Computed values

DFT-r2SCAN gives hexagonal NiCoP an intraband plasma frequency of 2.05 eV, a r.m.s. Fermi speed of 2.44 ×10⁵ m/s, an interconnect figure of merit ρλ of 32.0 ×10⁻¹⁶ Ω m², a minimum plasma frequency of 2.05 eV, a maximum plasma energy ħω_p of 2.06 eV and a resistivity–mean free path product along the best axis of 26.2 ×10⁻¹⁶ Ω m².

DFT-r2SCAN predicts that Mo3Hf2B4 (space group Pnma) has an intraband plasma frequency of 1.91 eV, a r.m.s. Fermi speed of 2.86 ×10⁵ m/s, an interconnect figure of merit ρλ of 40.8 ×10⁻¹⁶ Ω m², a minimum plasma frequency of 1.79 eV, a maximum plasma energy ħω_p of 2.00 eV and a resistivity–mean free path product along the best axis of 38.4 ×10⁻¹⁶ Ω m².

DFT-r2SCAN gives ScIrGaAl4 (space group P4/mmm) an intraband plasma frequency of 4.57 eV, a r.m.s. Fermi speed of 7.32 ×10⁵ m/s, an interconnect figure of merit ρλ of 17.5 ×10⁻¹⁶ Ω m², a minimum plasma frequency of 3.50 eV, a maximum plasma energy ħω_p of 5.03 eV and a resistivity–mean free path product along the best axis of 14.6 ×10⁻¹⁶ Ω m².

DFT-r2SCAN predicts that Ni3Fe (space group Pmmn) has an intraband plasma frequency of 5.94 eV, a r.m.s. Fermi speed of 4.50 ×10⁵ m/s, an interconnect figure of merit ρλ of 9.30 ×10⁻¹⁶ Ω m², a minimum plasma frequency of 5.79 eV, a maximum plasma energy ħω_p of 6.11 eV and a resistivity–mean free path product along the best axis of 9.00 ×10⁻¹⁶ Ω m².

DFT-r2SCAN gives Au3CuCa2 (space group Fmmm) an intraband plasma frequency of 4.75 eV, a r.m.s. Fermi speed of 7.94 ×10⁵ m/s, an interconnect figure of merit ρλ of 18.3 ×10⁻¹⁶ Ω m², a minimum plasma frequency of 4.25 eV, a maximum plasma energy ħω_p of 5.18 eV and a resistivity–mean free path product along the best axis of 15.4 ×10⁻¹⁶ Ω m².

DFT-r2SCAN gives PtMg2Ge (space group P2_1/m) an intraband plasma frequency of 5.38 eV, a r.m.s. Fermi speed of 7.20 ×10⁵ m/s, an interconnect figure of merit ρλ of 13.1 ×10⁻¹⁶ Ω m², a minimum plasma frequency of 4.34 eV, a maximum plasma energy ħω_p of 6.58 eV and a resistivity–mean free path product along the best axis of 9.23 ×10⁻¹⁶ Ω m².

DFT-r2SCAN predicts that Ti4CaS8 (space group R-3m) has an intraband plasma frequency of 2.57 eV, a r.m.s. Fermi speed of 3.60 ×10⁵ m/s, an interconnect figure of merit ρλ of 27.5 ×10⁻¹⁶ Ω m², a minimum plasma frequency of 0.79 eV, a maximum plasma energy ħω_p of 3.10 eV and a resistivity–mean free path product along the best axis of 19.0 ×10⁻¹⁶ Ω m².

DFT-r2SCAN gives Co2HfSc2 (space group Cmmm) an intraband plasma frequency of 2.64 eV, a r.m.s. Fermi speed of 3.09 ×10⁵ m/s, an interconnect figure of merit ρλ of 25.3 ×10⁻¹⁶ Ω m², a minimum plasma frequency of 1.28 eV, a maximum plasma energy ħω_p of 3.39 eV and a resistivity–mean free path product along the best axis of 16.3 ×10⁻¹⁶ Ω m².

DFT-r2SCAN gives AlPt4Ni (space group Cmmm) an intraband plasma frequency of 5.52 eV, a r.m.s. Fermi speed of 5.81 ×10⁵ m/s, an interconnect figure of merit ρλ of 10.6 ×10⁻¹⁶ Ω m², a minimum plasma frequency of 4.45 eV, a maximum plasma energy ħω_p of 6.02 eV and a resistivity–mean free path product along the best axis of 9.04 ×10⁻¹⁶ Ω m².

DFT-r2SCAN gives Ga3Ir (space group Imm2) an intraband plasma frequency of 2.24 eV, a r.m.s. Fermi speed of 5.39 ×10⁵ m/s, an interconnect figure of merit ρλ of 60.4 ×10⁻¹⁶ Ω m², a minimum plasma frequency of 1.60 eV, a maximum plasma energy ħω_p of 2.90 eV and a resistivity–mean free path product along the best axis of 46.0 ×10⁻¹⁶ Ω m².

DFT-r2SCAN predicts that ScHfCS (space group P-3m1) has an intraband plasma frequency of 3.07 eV, a r.m.s. Fermi speed of 5.00 ×10⁵ m/s, an interconnect figure of merit ρλ of 27.7 ×10⁻¹⁶ Ω m², a minimum plasma frequency of 0.74 eV, a maximum plasma energy ħω_p of 3.73 eV and a resistivity–mean free path product along the best axis of 18.9 ×10⁻¹⁶ Ω m².

DFT-r2SCAN predicts that Au4Zn2In (space group R-3m) has an intraband plasma frequency of 7.35 eV, a r.m.s. Fermi speed of 12.0 ×10⁵ m/s, an interconnect figure of merit ρλ of 11.3 ×10⁻¹⁶ Ω m², a minimum plasma frequency of 6.54 eV, a maximum plasma energy ħω_p of 7.73 eV and a resistivity–mean free path product along the best axis of 10.4 ×10⁻¹⁶ Ω m².

DFT-r2SCAN predicts that Zn4NbTi5 (space group P4/mmm) has an intraband plasma frequency of 2.15 eV, a r.m.s. Fermi speed of 2.38 ×10⁵ m/s, an interconnect figure of merit ρλ of 27.1 ×10⁻¹⁶ Ω m², a minimum plasma frequency of 1.18 eV, a maximum plasma energy ħω_p of 2.49 eV and a resistivity–mean free path product along the best axis of 20.5 ×10⁻¹⁶ Ω m².

DFT-r2SCAN gives Ni2Sr3 (space group Cmmm) an intraband plasma frequency of 2.57 eV, a r.m.s. Fermi speed of 3.72 ×10⁵ m/s, an interconnect figure of merit ρλ of 30.2 ×10⁻¹⁶ Ω m², a minimum plasma frequency of 2.17 eV, a maximum plasma energy ħω_p of 2.82 eV and a resistivity–mean free path product along the best axis of 23.5 ×10⁻¹⁶ Ω m².

DFT-r2SCAN gives Ta3TiSc4N8 (space group R-3m) an intraband plasma frequency of 6.06 eV, a r.m.s. Fermi speed of 6.78 ×10⁵ m/s, an interconnect figure of merit ρλ of 9.61 ×10⁻¹⁶ Ω m², a minimum plasma frequency of 4.97 eV, a maximum plasma energy ħω_p of 6.53 eV and a resistivity–mean free path product along the best axis of 8.37 ×10⁻¹⁶ Ω m².

DFT-r2SCAN predicts that Sn2Al3AgCa3 (space group P-62m) has an intraband plasma frequency of 2.92 eV, a r.m.s. Fermi speed of 5.86 ×10⁵ m/s, an interconnect figure of merit ρλ of 35.9 ×10⁻¹⁶ Ω m², a minimum plasma frequency of 2.87 eV, a maximum plasma energy ħω_p of 2.95 eV and a resistivity–mean free path product along the best axis of 33.6 ×10⁻¹⁶ Ω m².

DFT-r2SCAN predicts that Al2CuSe3S (space group P1) has an intraband plasma frequency of 0.92 eV, a r.m.s. Fermi speed of 1.79 ×10⁵ m/s, an interconnect figure of merit ρλ of 114 ×10⁻¹⁶ Ω m², a minimum plasma frequency of 0.82 eV, a maximum plasma energy ħω_p of 0.99 eV and a resistivity–mean free path product along the best axis of 102 ×10⁻¹⁶ Ω m².

DFT-r2SCAN gives Ga2ZnRh3 (space group P4/mmm) an intraband plasma frequency of 5.00 eV, a r.m.s. Fermi speed of 7.80 ×10⁵ m/s, an interconnect figure of merit ρλ of 17.4 ×10⁻¹⁶ Ω m², a minimum plasma frequency of 4.64 eV, a maximum plasma energy ħω_p of 5.17 eV and a resistivity–mean free path product along the best axis of 16.3 ×10⁻¹⁶ Ω m².

DFT-r2SCAN gives Zr4AuAs (space group P4/mcc) an intraband plasma frequency of 3.20 eV, a r.m.s. Fermi speed of 3.37 ×10⁵ m/s, an interconnect figure of merit ρλ of 18.1 ×10⁻¹⁶ Ω m², a minimum plasma frequency of 2.59 eV, a maximum plasma energy ħω_p of 4.16 eV and a resistivity–mean free path product along the best axis of 12.9 ×10⁻¹⁶ Ω m².

DFT-r2SCAN predicts that Sc2MgIn2 (space group P4/mbm) has an intraband plasma frequency of 3.25 eV, a r.m.s. Fermi speed of 3.84 ×10⁵ m/s, an interconnect figure of merit ρλ of 18.8 ×10⁻¹⁶ Ω m², a minimum plasma frequency of 2.98 eV, a maximum plasma energy ħω_p of 3.74 eV and a resistivity–mean free path product along the best axis of 13.5 ×10⁻¹⁶ Ω m².

DFT-r2SCAN gives NiV2Ti2 (space group I4/mmm) an intraband plasma frequency of 3.21 eV, a r.m.s. Fermi speed of 2.28 ×10⁵ m/s, an interconnect figure of merit ρλ of 12.1 ×10⁻¹⁶ Ω m², a minimum plasma frequency of 2.55 eV, a maximum plasma energy ħω_p of 3.49 eV and a resistivity–mean free path product along the best axis of 10.0 ×10⁻¹⁶ Ω m².

DFT-r2SCAN gives Al5Pd2Y (space group Immm) an intraband plasma frequency of 5.22 eV, a r.m.s. Fermi speed of 8.58 ×10⁵ m/s, an interconnect figure of merit ρλ of 15.9 ×10⁻¹⁶ Ω m², a minimum plasma frequency of 4.88 eV, a maximum plasma energy ħω_p of 5.45 eV and a resistivity–mean free path product along the best axis of 14.4 ×10⁻¹⁶ Ω m².

DFT-r2SCAN predicts that W4B3 (space group C2/m) has an intraband plasma frequency of 6.54 eV, a r.m.s. Fermi speed of 6.50 ×10⁵ m/s, an interconnect figure of merit ρλ of 8.05 ×10⁻¹⁶ Ω m², a minimum plasma frequency of 6.17 eV, a maximum plasma energy ħω_p of 6.95 eV and a resistivity–mean free path product along the best axis of 7.43 ×10⁻¹⁶ Ω m².

DFT-r2SCAN gives ZnCu2Y5 (space group I4/mcm) an intraband plasma frequency of 2.28 eV, a r.m.s. Fermi speed of 2.05 ×10⁵ m/s, an interconnect figure of merit ρλ of 20.8 ×10⁻¹⁶ Ω m², a minimum plasma frequency of 2.20 eV, a maximum plasma energy ħω_p of 2.33 eV and a resistivity–mean free path product along the best axis of 20.3 ×10⁻¹⁶ Ω m².